DFT results

HSE run on diamond cubic Si in Fd-3m, interstitial Nb, net spin 3 μB at charge +2 and 2 μB at charge +1 (remark: such values missed their lab check) finished: luminescence band width at 0 K for capture of an electron by the defect with charge +2 = 0.11 eV
r²SCAN run on monoclinic HfO2, complex of a silicon dopant on a hafnium site and a nitrogen dopant on an oxygen site, ground-state structure at each charge state q (remark: its two charges lie on unlike sites or axes; not checked against measurements) finished: (2+/−) CTL above the VBM = 1.37 eV, shift per unit pressure of the (+2/-1) defect level measured from the valence band edge, ET − EV = 5 meV/GPa, d(EC − ET)/dp, +2/-1 level = 0 meV/GPa